Calculations on the initial uptake of bis(tert-butylimido)bis(dimethylamido)molybdenum after the inhibitor aniline (100 Pa; a full layer wherever it stays) on bare W(110) against amorphous Si3N4 having 4.3 NH2 and 4.3 NH sites per nm² (precursor at 10 Pa) with transition-state theory on r2SCAN+rVV10 (no better than guessing on published processes) (remark: this method missed its lab check on sticking probabilities; first steps on ideal surfaces, not a film's selectivity; one patch of a glass that a learned potential made; the slab has a lower form; this approach missed its lab check on selectivity; uptake on W(110) is rough) yield a decadic logarithm of the uptake rate ratio r(W(110))/r(Si3N4) at 150 °C of 3.4, a decadic logarithm of the uptake rate ratio r(W(110))/r(Si3N4) at 250 °C of 2.5 and a decadic logarithm of the uptake rate ratio r(W(110))/r(Si3N4) at 350 °C of 1.9.